Simulation summary

We ran r2SCAN on Pd-Si divacancy in Pd$_{2}$Si (No. 189) (remark: not checked against measurements; the vibrations may not be converged with the k-points; a lower path may exist; may depend on the cell's size; the crystal distorts easily, so it may depend on the cell; may be far off, as the crystal is nearly unstable; an unusually small prefactor, for which the harmonic approximation is untested) and found that its attempt frequency ν* along the c axis (Vineyard) is 0.054 THz.
We ran r2SCAN on adsorbed atomic Cu on Al/Cu-terminated CuAl(20-1) (C2/m phase) (ideal cut, cell with β = 125°) (remark: not checked against measurements; a lower form of the defect may exist; another, rearranged cut of this plane is lower; this ideal face wouldn't be stable in equilibrium) and found that its hTST prefactor for jumps in the [0-10] direction is 8.0 THz and its imaginary frequency at the top of the migration barrier along [0-10], given as a positive number is 1.2 THz.
We ran r2SCAN on the Cu adatom on Al/Cu-terminated θ-CuAl2(101) (top atoms rearranged into the most stable geometry found in the bulk-terminated surface cell) (remark: not checked against measurements; its lowest form is Cu on Al's site plus Al adatom; a lower path may exist; this form of the face wouldn't be stable in equilibrium; the path runs obliquely to this direction) and found that its hTST prefactor for jumps in the [-1-11] direction is 11 THz and its imaginary frequency at the top of the migration barrier along [-1-11], given as a positive number is 1.0 THz.